## tetragonal In2AlNSb2 (space group I-4m2)
PBEsol results
lattice constant a: 4.112 Å
lattice constant c: 17.93 Å
density: 5.633 g/cm³
mean distance to the nearest neighbour: 2.444 Å
shortest distance between two atoms: 2.279 Å

## orthorhombic Al3PAsSb (space group Imm2)
PBE results
lattice constant a: 4.117 Å
lattice constant b: 4.119 Å
lattice constant c: 17.43 Å
density: 3.467 g/cm³
mean distance to the nearest neighbour: 2.489 Å
shortest distance between two atoms: 2.435 Å

## In2GaN3 (space group P3m1)
PBEsol results
lattice constant a: 3.417 Å
lattice constant c: 16.74 Å

## LiY3S3Se2 (space group P-62m)
PBEsol results
lattice constant a: 9.078 Å
lattice constant c: 4.244 Å
density: 2.894 g/cm³
mean distance to the nearest neighbour: 2.483 Å
mean distance from Se to its 3 nearest neighbours: 2.752 Å